Calculated properties

| Crystal | Space group | Case | Theory | Remark | Result |
|---|---|---|---|---|---|
| adsorbate-free Co(0001) surface | - | ordered monolayer of the phosphonic acid C12H27O3P (R-PO(OH)2 → RPO3H* + ½ H2, R = dodecyl), 3.17 molecules per square nanometre, with 1 in the computational cell | optB88-vdW on rev-vdW-DF2 geometries | not checked against measurements | SAM formation energy per molecule vs the unfunctionalized surface and gas-phase precursor (negative if exothermic) -3.09 eV |
| gas-phase reaction Al(N(CH3)2)2I → Al(N(CH3)2)2 + I | - | - | a collision-limit estimate on ωB97M-V//PBE0-D3(BJ) with Lindemann falloff | not checked against measurements | upper bound on the rate constant as log10(k/s⁻¹), 300 °C, 100 Pa N2 -16.1 |
| clean TiN(100) | - | reaction RuCp2 → C10H9Ru* + H* (by C-H scission, on the surface's metal atoms; RuCp2 = bis(cyclopentadienyl)ruthenium) at a full inhibitor layer of pyridine (bound by pyridine → C5H4N* + ½ H2; 4.5 per nm²), less one molecule per cell,, A = 1.78 nm² per cell | rev-vdW-DF2//r2SCAN+rVV10 | not checked against measurements; a higher saddle may lie on the way; from a constrained structure, not a true saddle; other bonds change too; the inhibitors move aside, over an unknown barrier | apparent activation energy relative to the separated reactants 2.99 eV; activation barrier from the adsorbed state 3.50 eV; ETS(inhibited) − ETS(uninhibited), each at its best site 2.16 eV |
| O-covered Mo(110) (0.50 ML, threefold sites, 2×1) | - | C atom (bonded to H, 2 C and Zr; one of 5 alike) of intact adsorbed ZrCp(NMe2)3, adsorbed at a surface density of 0.89 × 10¹⁴ per cm² | r2SCAN on r2SCAN+rVV10 geometries | at best metastable, as a reacted form is lower | Bader charge on C in the ground state -0.19 e; spread of the C 1s initial-state shifts across like atoms (highest minus lowest) 0.06 eV |
| rutile tin(IV) oxide | P4_2/mnm | indium interstitial migration, path: the lowest for long-range travel along one line, charge +3 | HSE | a rival form or path lies close; not checked against measurements | pressure derivative of the migration barrier, dE_m/dP 0.4 Å³; biaxial strain sensitivity of the activation energy for migration, (001) plane, tension positive -20 meV/%; strain sensitivity of the diffusion (migration) barrier, ∂Em/∂ε, uniaxial stress along [100], tension positive -4 meV/% |
| amorphous HfO2 with 6.7 OH per 100 Å² of surface | - | reaction O-H* + HfCp2Me2 → O-Hf(C5H5)2Me* + CH4 (HfCp2Me2 = bis(cyclopentadienyl)dimethylhafnium) at a full inhibitor layer of trimethoxy(propyl)silane (bound by Si(nPr)(OMe)3 + H* → SiC5H13O2* + CH4O; 2.5 per nm²), lateral cell area 1.19 nm², under 10 Pa of gas | transition-state theory on r2SCAN+rVV10 | not checked against measurements; from a constrained structure, not a true saddle; one patch of a glass that a learned potential made; with estimated vibrations | Arrhenius activation energy for reaction from the adsorbed state (250 °C) 3.62 eV; log10 of the attempt frequency for reaction from the adsorbed state in s⁻¹ at 250 °C 11.3; log10 k_fwd (k_fwd in s⁻¹, adsorbed reactant) at 250 °C -23.6; log10 of the reactive sticking probability at 250 °C -36.1 |
| alpha-quartz SiO2 | P3221 | Cu on Si's site, net spin 3 μB at charge 0 and 2 μB at charge -1 | HISS + one-dimensional multiphonon theory with HSE06 coupling | from an extrapolated curve; near or past the s-wave limit, so it only shows fast capture; depends on where the coupling is taken; such values missed their lab check badly, and real capture can be far faster | σp(T = 300 K) for direct multiphonon capture of a hole at a defect of charge -1 2.2e-15 cm² |
| gas-phase silylation reaction Hf(CH3O)4 + Si2H6 → Hf(CH3O)3(SiH3) + SiH3OCH3 | - | - | transition-state theory with Eckart tunneling on r2SCAN-D4//ωB97X-D3(BJ) | not checked against measurements | log10 of the high-pressure-limit rate constant (cm³ molecule⁻¹ s⁻¹) at 100 °C -25.9; log10 of the high-pressure-limit rate constant (cm³ molecule⁻¹ s⁻¹) at 200 °C -23.5; log10 of the high-pressure-limit rate constant (cm³ molecule⁻¹ s⁻¹) at 300 °C -21.9; log10 of the high-pressure-limit rate constant (cm³ molecule⁻¹ s⁻¹) at 400 °C -20.7 |
| wz-AlN containing Mg and Zr at overall cation-site fractions of 25% and 25%, with the dopants arranged in unbroken columns along [0001] | - | σ = 0, Al24Mg12Zr12N48 supercell | r2SCAN+rVV10 | - | average Born effective charge of Al perpendicular to the c axis 2.65 e; average Born effective charge of Al, ∥ c 2.71 e; average Born effective charge of Mg perpendicular to the c axis 1.90 e; average Born effective charge of Mg, ∥ c 2.18 e; average Born effective charge of Zr perpendicular to the c axis 3.76 e; average Born effective charge of Zr, ∥ c 4.40 e |
| the aqueous equilibrium [In(C2H7O7P2)(H2O)4]²⁺ ⇌ [In(C2H6O7P2)(H2O)4]⁺ + H⁺ | - | ligand, in any protonation state: 1-hydroxyethane-1,1-diphosphonate | ωB97M-V/C-PCM//B3LYP-D4 with no outer waters and a literature proton hydration energy | the same calculation in ωB97M-V/SMD missed its lab check | acidity constant pK_a at 25 °C -9.4 |
| Br2 on a β-Si3N4(0001) substrate with NH2 and NH areal densities of 6.0 and 6.0 nm⁻², respectively | - | intact molecule, surface coverage 0.67 nm^-2 | r2SCAN+rVV10 | not checked against measurements | binding energy to the surface (negative if bound) -0.90 eV |
| α-GeTe | R3m | Mg on Ge's site, in the growth that favours it most, with chemical potentials relative to the elements of -1.98 eV for Mg and 0 eV for Ge | r2SCAN+rVV10 with HSE06 band edges | not checked against measurements | defect formation energy at the valence band maximum (q = 0) 0.36 eV; midgap formation energy 0.36 eV |
| clean RuAl(110) | - | surface Ru atom (bonded to 6 Al and 4 Ru, and to Cl of the adsorbate; 0.1 Å above the adsorbate-free surface's top heavy atom; one of 2 alike) beside intact adsorbed SiHCl3, adsorbed at a surface density of 1.00 × 10¹⁴ per cm² | RPBE ΔSCF on r2SCAN+rVV10 geometries | its lab check passed, but had no case like this; at best metastable, as a reacted form is lower | Ru 3d5/2 relative binding energy (substrate line set to zero) 0.00 eV |
| dissociative electron ionisation of isolated La(OH)3 (products: La(OH)2, OH⁺, 2 e⁻) | - | - | ωB97M-V//ωB97X-D3(BJ) | not checked against measurements | thermochemical reaction threshold ΔE(0 K) 18.24 eV |
| gas-phase dissociative electron attachment e⁻ + 4-CF3C6H4NH2 → C6H6N (SMILES Nc1cc[c]cc1) + CF3⁻ | - | parent molecule: 4-(trifluoromethyl)aniline | r2SCAN-D4//ωB97X-D3(BJ) | not checked against measurements | thermochemical reaction threshold ΔE(0 K) 3.00 eV |
| bare Rh(111) slab | - | N atom (bonded to 2 C and Hf) of intact adsorbed Hf(NMe2)4, adsorbed at a surface density of 1.01 × 10¹⁴ per cm² | PBEsol ΔSCF on r2SCAN+rVV10 geometries | its lab check passed, but had no case like this; the hole is probably overscreened in this small cell; a charge-transfer final state, so the main line may lie higher | binding energy Eb of the nitrogen 1s level with respect to the Fermi energy after calibration to one experimental line 398.05 eV |